Computed values

r2SCAN+rVV10 run on SbB₂O₃F₃ (No. 1) finished: density = 3.88 g/cm³, energy above competing phases = 5 meV/atom, cohesive energy = 5.50 eV/atom
DFT-r2SCAN run on SrAlO2F (P3) finished: density = 3.97 g/cm³, cohesive energy = 5.85 eV/atom
r2SCAN+rVV10 run on Cu₂RuTe₃ (No. 8) finished: density = 8.24 g/cm³, energy above competing phases = 48 meV/atom, cohesive energy = 3.94 eV/atom, states at Fermi level = 0.21 per eV per atom
r2SCAN+rVV10 run on Cd₄AlPTe₄ (No. 82) finished: density = 5.36 g/cm³, energy above competing phases = 106 meV/atom, cohesive energy = 2.72 eV/atom
DFT-r2SCAN run on NiSi₃ (No. 64) finished: density = 4.55 g/cm³, energy above competing phases = 226 meV/atom, cohesive energy = 4.70 eV/atom, states at Fermi level = 0.27 per eV per atom
DFT-r2SCAN run on Cu2Ga2O5 (P-1) finished: density = 6.00 g/cm³, energy above competing phases = 97 meV/atom, cohesive energy = 4.48 eV/atom
r2SCAN+rVV10 run on LaSmSiO₅ (No. 15) finished: density = 5.68 g/cm³, energy above competing phases = 19 meV/atom [experimental value: LaSmSiO5 (P21/c): density = 6.1 g/cm³ (solid solution)]
r2SCAN+rVV10 run on SnS₃ (No. 1) finished: density = 3.69 g/cm³, energy above competing phases = 14 meV/atom, cohesive energy = 3.55 eV/atom